Relaxed structures from a DFT study of the gas-phase oxidative addition Ru(CO)3 + SiHCl3 → RuH(SiCl3)(CO)3

They can include metastable forms and fragments. Learned potentials proposed many of the starting structures.

A free molecule (3 C, 3 Cl, 1 H, 3 O, 1 Ru and 1 Si atoms, singlet), relaxed in ωB97X-D3(BJ):
12
pbc="F F F"
Ru 0.062 0.879 0.509
C -1.796 1.249 0.055
O -2.899 1.427 -0.142
C 0.882 1.393 -1.212
O 1.346 1.639 -2.22
C 1.667 0.229 1.401
O 2.554 -0.18 1.978
Cl -1.123 -2.534 0.951
Si -0.231 -1.207 -0.322
Cl 1.545 -2.081 -0.883
Cl -1.383 -1.213 -2.027
H -0.625 0.399 1.912

The reactants' complex (3 C, 3 Cl, 1 H, 3 O, 1 Ru and 1 Si atoms, singlet), relaxed in ωB97X-D3(BJ):
12
pbc="F F F"
Ru 0.153 0.66 0.11
C 0.367 1.748 -1.374
O 0.476 2.401 -2.309
C 1.782 -0.177 -0.333
O 2.828 -0.609 -0.534
C -0.104 2.183 1.3
O -0.07 3.063 2.029
Cl -2.158 -0.472 -0.776
Si -0.933 -1.867 0.088
H 0.088 -2.471 -0.763
Cl -0.257 -1.075 1.891
Cl -2.171 -3.382 0.67

The reactants' complex (3 C, 3 Cl, 1 H, 3 O, 1 Ru and 1 Si atoms, singlet), relaxed in ωB97X-V:
12
pbc="F F F"
Ru 0.233 0.752 0.058
C 0.47 1.953 -1.321
O 0.593 2.686 -2.196
C 1.8 -0.161 -0.519
O 2.833 -0.599 -0.767
C -0.109 2.202 1.282
O -0.126 3.064 2.037
Cl -2.168 -0.691 -0.843
Si -1.046 -2.041 0.18
H 0.032 -2.616 -0.626
Cl -0.266 -1.041 1.819
Cl -2.245 -3.508 0.895
